{"compound": "amorphous In-Ga mixed oxide with a molar In-to-Ga ratio of 1:1", "system": "H atom (neighbours Ga at 1.67 Å (which has 3 O), In at 1.84 Å (4 O); nearest O at 2.38 and 2.45 Å) at interstitial H (charge -1; as H on metal; nearest metals Ga at 1.7 Å, In at 1.8 Å, Ga at 2.7 Å, In at 3.1 Å and Ga at 3.3 Å)", "method": "HSE06 on r2SCAN geometries", "remark": "such values missed their lab check, which had only other elements; a learned potential made the glass; usually not the lowest form at this charge; includes a lasting rearrangement of the glass", "C_Q (e²qQ/h) of ²H [MHz]": 0.092, "EFG tensor asymmetry": 0.18}
{"compound": "H-decorated V_O near the interface of SiO2 on the polar faces of 4H-polytype SiC", "system": "5.0 Å from interface 1 on the amorphous SiO2 side, Si-face (0001) 4H-SiC/SiO2 interface", "method": "HISS", "remark": "one site in one model; a metastable level in HSE06; the passivant doesn't stay bonded at the defect; its depth differs with its charge; the same calculation in HSE06 missed its lab check", "E(+3/+2) − EV in terms of the 4H-SiC valence band edge [eV]": 0.61}
{"compound": "4-atom Al cluster on the β-Si3N4(10-10) surface terminated by 4.5 NH2 and 4.5 NH per nm²", "system": "most favorable adsorption geometry found, cluster unreacted with the surface", "method": "rev-vdW-DF2", "remark": "the same calculation in r2SCAN+rVV10 missed its lab check; may include a change of the surface itself", "cluster binding energy per atom vs. separated adatoms on the surface (positive = bound) [eV]": 1.03, "excess energy per atom relative to the bulk metal [eV]": 1.11, "binding energy per atom relative to free atoms (positive = bound) [eV]": 2.24, "fragmentation energy into adsorbed clusters of 2 and 2 atoms [eV]": 2.42}
{"compound": "unsupported (101) thin film of I41/amd anatase TiO2 with a thickness of 6 metal-atom layers", "system": "bare 2×1 supercell of 39 Å² with 2 La substituting for Ti and 1 O vacancy, dopants in cation layer 2 from the surface", "method": "r2SCAN+rVV10", "remark": "not checked against measurements", "mean change on doping in the bond vectors of cation layer 1, counted from the face near the dopants [Å]": 0.15, "mean change on doping in the bond vectors of cation layer 2, counted from the face near the dopants [Å]": 1.15, "mean change on doping in the bond vectors of cation layer 3, counted from the face near the dopants [Å]": 0.27, "mean change on doping in the bond vectors of cation layer 4, counted from the face near the dopants [Å]": 0.07, "mean change on doping in the bond vectors of cation layer 5, counted from the face near the dopants [Å]": 0.03, "mean change on doping in the bond vectors of cation layer 6, counted from the face near the dopants [Å]": 0.01}